Calculated properties

Within r²SCAN, chalcopyrite silver aluminum selenide (-1% uniaxial strain along [001]) (remark: without LO-TO splitting) is found to have a highest phonon wavenumber at q = 0 (without LO–TO splitting) of 362 1/cm.
B₅N₄Sb (No. 82) was studied in GGA-PBEsol (remark: without LO-TO splitting), where its highest phonon wavenumber at q = 0 (without LO–TO splitting) equals 968 1/cm.
Within DFT-LDA, tin(II) iodide (No. 156) (on the lattice of PbI2) (remark: without LO-TO splitting) is found to have a highest phonon wavenumber at q = 0 (without LO–TO splitting) of 153 1/cm.
copper antimony ditelluride (No. 62) was studied in GGA-PBEsol (remark: without LO-TO splitting), where its highest phonon wavenumber at q = 0 (without LO–TO splitting) equals 187 1/cm.
CoNiIn₂ (No. 123) was studied in PET-OMat-S (machine-learned potential) (remark: without LO-TO splitting), where its highest phonon wavenumber at q = 0 (without LO–TO splitting) equals 182 1/cm.
TiZnB (No. 164) was studied in MACE-MPA-0 (machine-learned potential) (remark: without LO-TO splitting), where its highest phonon wavenumber at q = 0 (without LO–TO splitting) equals 796 1/cm.
IrRhIn₂ (No. 123) was studied in HSE (remark: without LO-TO splitting), where its highest phonon wavenumber at q = 0 (without LO–TO splitting) equals 202 1/cm.
Mg₃Zn₂O₅ (No. 12) was studied in r²SCAN (remark: without LO-TO splitting), where its highest phonon wavenumber at q = 0 (without LO–TO splitting) equals 573 1/cm.
Ga2Sb2Te5Se (Cm) (on the lattice of Ga2Al2Te5Se) was studied in PET-OMat-S+D3(BJ) (machine-learned potential) (remark: without LO-TO splitting), where its highest phonon wavenumber at q = 0 (without LO–TO splitting) equals 252 1/cm.
Within GGA-PBEsol, Na2InGaH4 (Amm2) (+1.6% uniaxial strain along [001]) (remark: without LO-TO splitting) is found to have a highest phonon wavenumber at q = 0 (without LO–TO splitting) of 1612 1/cm.
Within GGA-PBEsol, Hf₂TiN (No. 71) (remark: without LO-TO splitting) is found to have a highest phonon wavenumber at q = 0 (without LO–TO splitting) of 644 1/cm.
WRh₆Sn (No. 123) was studied in GGA-PBEsol (remark: without LO-TO splitting), where its highest phonon wavenumber at q = 0 (without LO–TO splitting) equals 240 1/cm.
SrPd₂GeP (No. 107) was studied in GGA-PBEsol (remark: without LO-TO splitting), where its highest phonon wavenumber at q = 0 (without LO–TO splitting) equals 275 1/cm.
Within CHGNet 0.3.0 (machine-learned potential), TiGaSi (No. 63) (-0.8% uniaxial strain along [010]) (remark: without LO-TO splitting) is found to have a highest phonon wavenumber at q = 0 (without LO–TO splitting) of 373 1/cm.
C3Si7 (Imm2) was studied in GGA-PBEsol (remark: without LO-TO splitting), where its highest phonon wavenumber at q = 0 (without LO–TO splitting) equals 824 1/cm.
Within PET-OMat-S (machine-learned potential), Sc₄Sb₂AsTe (No. 65) (on the lattice of Sc4Bi2AsTe) (remark: without LO-TO splitting) is found to have a highest phonon wavenumber at q = 0 (without LO–TO splitting) of 230 1/cm.